Calculated properties

At the ensemble Monte Carlo (on r2SCAN's valleys corrected by HSE06) level, orthorhombic GaLiS₂ shows a relative decrease in electron velocity between the peak-velocity field and twice that field of 26 %, a maximum electron drift velocity of 1.096 10⁷ cm/s, an electric field to reach 90% of the maximum electron drift velocity of 95 kV/cm, a Monte Carlo electron mobility along the field of 200 cm2/V·s, an electron peak-velocity field of 150 kV/cm and an average electron energy at 100 kV/cm of 0.076 eV.

According to G₀W₀@r2SCAN, Mg3ZnSe4 (P-43m) has a calculated Eg,dir − Eg (G0W0, no excitonic effects) of 0.00 eV.

According to r²SCAN, Ga₅Co₃Ce₂ (Ibam) has a density ρ of 7.88 g/cm^3, a signed distance to the hull of all other phases (positive above) of 53 meV/atom, an E_coh per atom of 4.06 eV atom⁻¹ and a density of states at the Fermi level of 0.58 per eV per atom.

According to r²SCAN, RuZnLaSrO₆ (Pc) has a maximum local magnetic moment of 1.56 Bohr magnetons, a magnetisation μ0M of 0.00 T and an energy change from FM to the most stable non-FM ordering of -15 meV per magnetic atom.

At the r²SCAN level, AlKH₂ (Cmcm) shows a calculated band-gap energy of 1.40 eV.

According to Boltzmann equation in r2SCAN, with Ca's mass set to 160, Zr₃Ca₂O₈ (C2/m) (temperature: 300, mass of: Ca, mass: 160.0) has a wave-like tunneling fraction of the lattice thermal conductivity at 300 K from the Boltzmann transport equation in r2SCAN with the mass of one element altered of 5.88 %, a Γ_4ph/Γ_total of heat-carrying phonons at 300 K (r2SCAN, BTE, mass of one element changed) of 4.7 %, a Λ50 at 300 K (phonon BTE, r2SCAN, mass of one element changed) of 46.5 nm, a r2SCAN phonon thermal conductivity in the a direction at 300 K from Boltzmann transport theory with one element's mass artificially altered of 4.79 W/(m K), a κL along b at 300 K (r2SCAN, phonon BTE, modified mass for one element) of 5.32 W/(m K) and a lattice thermal conductivity along the c axis at 300 K (BTE, r2SCAN, one element's mass modified) of 6.28 W/(m K).

According to derived from AMSET without the carriers' screening of phonons (r2SCAN's bands fitted to HSE06's, with spin-orbit coupling), and from the phonons' Boltzmann equation (r2SCAN), high-temperature clinoenstatite (MgSiO3) (C2/c) has a peak n-type ZT at 600 K with the lattice thermal conductivity scaled from 300 K of 0.0213.

According to HSE06+D3, chalcopyrite CdGeAs2 (I-42d) has a calculated minimum direct band gap of 0.70 eV, a calculated band gap in the presence of spin-orbit coupling of 0.64 eV, a density ρ of 5.73 g/cm^3 and a signed distance to the hull of all other phases (positive above) of -11 meV/atom. As measured, CdGeAs2 (I-42d) has a band gap of 0.53 eV (0 K), a band gap of 0.53 eV (chalcopyrite, 298 K) and a density of 5.6 g/cm³ (chalcopyrite, 298 K, crystalline).

At the HSE06+D3 level, AlS (P6₃/mmc) shows a net magnetization of 0.00 μ_B/atom.

At the r²SCAN level, Al₂SrAs₂O₇ (R32) shows a density ρ of 3.63 g/cm^3, a signed distance to the hull of all other phases (positive above) of 1 meV/atom and an E_coh per atom of 5.41 eV atom⁻¹.

According to r²SCAN, MgAg5Al2 (I4/mmm) has a current spin polarization P (majority minus minority) of 0.00 %, a lowest intraband plasma frequency over all polarization directions of 7.17 eV, a free-carrier plasma frequency along the direction where it is highest of 7.65 eV, a ρλ product of 11.7 10⁻¹⁶ Ω m², a ρ0λ along the optimal transport axis of 10.9 10⁻¹⁶ Ω m² and a ρλ along the worst axis of 12.2 10⁻¹⁶ Ω m².

According to r²SCAN, Ca4ZrN4 (P-1) has an optical dielectric constant calculated with r2SCAN of 5.53.

According to r2SCAN, with independent particles, Ni₄KP₂ (Cmmm) has an imaginary part of the film's refractive index at 365 nm of 2.38 and a 365 nm refractive index (RI) of the film of 1.39.

At the GGA-PBEsol level, the (311) face of TiO (Fm3̄m) (remark: perhaps lowered by a distortion) shows a surface energy σ of 0.86 J/m2.

According to r²SCAN, Sr3(BO3)P (P63/mmc) has a K0 of 61 GPa.

At the r²SCAN level, the (111̄) face of TaGa₁₁La₆O₂₈ (C2) shows a surface energy σ of 1.05 J/m2.